Calculated properties

According to r2SCAN meta-GGA, As substituting for Si at the Σ5 (210)[001] symmetric tilt grain boundary in diamond-cubic Si (defect charge +1, 1 atom per 0.99 nm² of GB plane) (remark: not checked against measurements; no finite-size charge correction) has a minimum segregation energy over all sites, relative to a substitutional site in bulk Si (negative if bound) of -0.14 eV.